Simulation summary

GaN (gallium(III) nitride), substitutional Na impurity at the Ga site (NaGa), total magnetization (μB): 1 for q = -1, 0 for q = -2 by r²SCAN + one-dimensional multiphonon theory with HSE06 coupling (remark: from an extrapolated curve; other routes probably dominate; such values missed their lab check badly, and real capture can be far faster) → hole trapping cross-section at 300 K, direct multiphonon mechanism, trap charge -2 before capture 1.2e-15 cm²
beta-Si3N4 (space group P63/m), Se on N's site, on the N site with 3 Si neighbours at a mean 1.73 Å, net spin 0 μB at charge +1 and 1 μB at charge 0, in a metastable form at charge +1 by DD-r²SCAN + one-dimensional multiphonon theory with HSE06 coupling (remark: one charge is never the lowest (negative U); one vibration describes it poorly; from an extrapolated curve; near or past the s-wave limit, so it only shows fast capture; such values missed their lab check badly, and real capture can be far faster) → electron-capture cross section of the +1 charge state at 300 K, direct multiphonon process 3.5e-13 cm²
Ge (germanium), substitutional Au atom (AuGe), total magnetization (μB): 0 for q = -1, 1 for q = -2 by r²SCAN + one-dimensional multiphonon theory with HSE06 coupling (remark: the spin is unsure; one charge would lose its carrier to a band; from an extrapolated curve; other routes probably dominate; such values missed their lab check badly, and real capture can be far faster) → hole trapping cross-section at 300 K, direct multiphonon mechanism, trap charge -2 before capture 2.9e-22 cm²
InGaZnO4 (IGZO) (space group P2/m, no. 10), interstitial Ga (Ga_i), cation-ordered structure, total magnetic moment 1 μB for q = +2 and 0 μB for q = +1, metastable configuration at q = +1 by r²SCAN + one-dimensional multiphonon theory with HSE06 coupling (remark: one charge is never the lowest (negative U); the same atoms are lower as another defect; near or past the s-wave limit, so it only shows fast capture; such values missed their lab check badly, and real capture can be far faster) → electron-capture cross section of the +2 charge state at 300 K, direct multiphonon process 1.4e-13 cm²
monoclinic zirconium dioxide (space group P21/c, no. 14), substitutional Mo impurity at the Zr site (MoZr), total magnetization (μB): 2 for q = 0, 3 for q = -1 by r²SCAN + one-dimensional multiphonon theory with HSE06 coupling (remark: from an extrapolated curve; such values missed their lab check badly, and real capture can be far faster) → electron-capture cross section of the 0 charge state at 300 K, direct multiphonon process 4.4e-16 cm²
4H-silicon carbide, substitutional S impurity at the Si site (SSi), Si(k) site, total magnetization 0 μ_B (q = +2) and 1 μ_B (q = +1) by HSE06 + one-dimensional multiphonon theory (remark: the same atoms are lower as another defect; the carrier changes its orbital on the way; from an extrapolated curve; such values missed their lab check badly, and real capture can be far faster) → electron-capture cross section of the +2 charge state at 300 K, direct multiphonon process 7.8e-14 cm², electron-capture cross section of the +2 charge state at 150 K, direct multiphonon process 1.6e-13 cm², electron-capture cross section of the +2 charge state at 450 K, direct multiphonon process 4.8e-14 cm², Cn (300 K, direct multiphonon capture, defect charge q = +2 before capture) 1.5e-06 cm³/s, thermal activation energy of σn near 300 K, electron capture at q = +2 -0.03 eV
m-hafnia, substitutional Te impurity at the O site (TeO), 3-fold Hf-coordinated O site, mean distance 2.08 Å, total magnetic moment 0 μB for q = 0 and 1 μB for q = -1 by DD-r²SCAN + one-dimensional multiphonon theory with HSE06 coupling (remark: from an extrapolated curve; near or past the s-wave limit, so it only shows fast capture; such values missed their lab check badly, and real capture can be far faster) → electron-capture cross section of the 0 charge state at 300 K, direct multiphonon process 8.9e-14 cm²
C (space group Fd-3m), interstitial H, net spin 0 μB at charge +1 and 1 μB at charge 0 by HSE06 + one-dimensional multiphonon theory (remark: from an extrapolated curve; other routes probably dominate; such values missed their lab check badly, and real capture can be far faster) → electron-capture cross section of the +1 charge state at 300 K, direct multiphonon process 7.6e-21 cm², electron-capture cross section of the +1 charge state at 150 K, direct multiphonon process 5.9e-21 cm², electron-capture cross section of the +1 charge state at 450 K, direct multiphonon process 2.9e-20 cm², Cn (300 K, direct multiphonon capture, defect charge q = +1 before capture) 1.3e-13 cm³/s, thermal activation energy of σn near 300 K, electron capture at q = +1 0.05 eV